DFT results

| Crystal | System | Theory | Remark | Result |
|---|---|---|---|---|
| amorphous 4:2:3 indium-gallium-zinc oxide | Zn atom (bonded to 5 O at 1.95 to 2.19 Å), quenched sample no. 1, free of defects | HSE06 on r²SCAN geometries | such values missed their lab check; a learned potential made the glass | quadrupole coupling C_Q of ⁶⁷Zn -13.2 MHz |
| amorphous-phase InGaZnO4 | Zn atom (bonded to 5 O; 2.70 Å from the defect) at interstitial H (charge +1; as a hydroxyl; nearest metals Ga at 2.4 Å, Zn at 2.5 Å, Zn at 2.7 Å, Zn at 2.8 Å and Ga at 2.9 Å) | r²SCAN | such values missed their lab check; a learned potential made the glass; includes a lasting rearrangement of the glass | quadrupole coupling C_Q of ⁶⁷Zn -17.7 MHz; field-gradient asymmetry η 0.64 |